Computed values

## Rb₂Se₃ [Cmc2₁]
r2SCAN+rVV10 results
rms vibrational amplitude of rubidium along a single axis at T = 0 K: 0.055 angstrom
rms vibrational amplitude of selenium along a single axis at T = 0 K: 0.052 angstrom

## Li₂CoW₂O₈ [P1̄]
r2SCAN+U results
rms vibrational amplitude of lithium along a single axis at T = 0 K: 0.086 angstrom
rms vibrational amplitude of cobalt along a single axis at T = 0 K: 0.041 angstrom
rms vibrational amplitude of tungsten along a single axis at T = 0 K: 0.027 angstrom
rms vibrational amplitude of oxygen along a single axis at T = 0 K: 0.055 angstrom

## LiPrSn [P6₃mc]
r2SCAN meta-GGA results
rms vibrational amplitude of lithium along a single axis at T = 0 K: 0.096 angstrom
rms vibrational amplitude of praseodymium along a single axis at T = 0 K: 0.039 angstrom
rms vibrational amplitude of tin along a single axis at T = 0 K: 0.040 angstrom

## Ni(SCN)2 [C2/m]
r2SCAN+rVV10 results
rms vibrational amplitude of nickel along a single axis at T = 0 K: 0.047 angstrom
rms vibrational amplitude of carbon along a single axis at T = 0 K: 0.063 angstrom
rms vibrational amplitude of nitrogen along a single axis at T = 0 K: 0.067 angstrom
rms vibrational amplitude of sulfur along a single axis at T = 0 K: 0.055 angstrom

## BaCaCdSb₂ [Cmc2₁]
r2SCAN+rVV10 results
rms vibrational amplitude of barium along a single axis at T = 0 K: 0.042 angstrom
rms vibrational amplitude of calcium along a single axis at T = 0 K: 0.054 angstrom
rms vibrational amplitude of cadmium along a single axis at T = 0 K: 0.044 angstrom
rms vibrational amplitude of antimony along a single axis at T = 0 K: 0.040 angstrom

## NiGaF₆ [R3̄]
r2SCAN+U results
rms vibrational amplitude of nickel along a single axis at T = 0 K: 0.037 angstrom
rms vibrational amplitude of gallium along a single axis at T = 0 K: 0.037 angstrom
rms vibrational amplitude of fluorine along a single axis at T = 0 K: 0.060 angstrom

## tristrontium dibismuthide [R3̄]
r2SCAN+rVV10 results
rms vibrational amplitude of strontium along a single axis at T = 0 K: 0.048 angstrom
rms vibrational amplitude of bismuth along a single axis at T = 0 K: 0.037 angstrom

## Ba2CuZn2P3 [P63/mmc]
r2SCAN meta-GGA results
rms vibrational amplitude of barium along a single axis at T = 0 K: 0.038 angstrom
rms vibrational amplitude of copper along a single axis at T = 0 K: 0.047 angstrom
rms vibrational amplitude of zinc along a single axis at T = 0 K: 0.048 angstrom
rms vibrational amplitude of phosphorus along a single axis at T = 0 K: 0.051 angstrom

## Ba2MgGa2As4 [C2/m]
r2SCAN+rVV10 results
rms vibrational amplitude of barium along a single axis at T = 0 K: 0.042 angstrom
rms vibrational amplitude of magnesium along a single axis at T = 0 K: 0.071 angstrom
rms vibrational amplitude of gallium along a single axis at T = 0 K: 0.045 angstrom
rms vibrational amplitude of arsenic along a single axis at T = 0 K: 0.044 angstrom

## NbRhGe [F-43m]
r2SCAN meta-GGA results
rms vibrational amplitude of niobium along a single axis at T = 0 K: 0.032 angstrom
rms vibrational amplitude of rhodium along a single axis at T = 0 K: 0.032 angstrom
rms vibrational amplitude of germanium along a single axis at T = 0 K: 0.037 angstrom

## Cd₂OS [I4̄2d]
r2SCAN meta-GGA results
rms vibrational amplitude of cadmium along a single axis at T = 0 K: 0.045 angstrom
rms vibrational amplitude of oxygen along a single axis at T = 0 K: 0.058 angstrom
rms vibrational amplitude of sulfur along a single axis at T = 0 K: 0.054 angstrom

## zirconium diselenide [P6₃mc]
r2SCAN+rVV10 results
rms vibrational amplitude of zirconium along a single axis at T = 0 K: 0.041 angstrom
rms vibrational amplitude of selenium along a single axis at T = 0 K: 0.041 angstrom

## Ca₂TiSn₂O₈ [C2/m]
r2SCAN meta-GGA results
rms vibrational amplitude of calcium along a single axis at T = 0 K: 0.047 angstrom
rms vibrational amplitude of titanium along a single axis at T = 0 K: 0.042 angstrom
rms vibrational amplitude of tin along a single axis at T = 0 K: 0.032 angstrom
rms vibrational amplitude of oxygen along a single axis at T = 0 K: 0.055 angstrom

## La3Ni4Ge4 [Immm]
r2SCAN meta-GGA results
rms vibrational amplitude of lanthanum along a single axis at T = 0 K: 0.037 angstrom
rms vibrational amplitude of nickel along a single axis at T = 0 K: 0.050 angstrom
rms vibrational amplitude of germanium along a single axis at T = 0 K: 0.042 angstrom

## CuInW₂O₈ [C2/c]
r2SCAN meta-GGA results
rms vibrational amplitude of copper along a single axis at T = 0 K: 0.049 angstrom
rms vibrational amplitude of indium along a single axis at T = 0 K: 0.033 angstrom
rms vibrational amplitude of tungsten along a single axis at T = 0 K: 0.028 angstrom
rms vibrational amplitude of oxygen along a single axis at T = 0 K: 0.055 angstrom

## FeB-type YPt
r2SCAN meta-GGA results
rms vibrational amplitude of yttrium along a single axis at T = 0 K: 0.039 angstrom
rms vibrational amplitude of platinum along a single axis at T = 0 K: 0.034 angstrom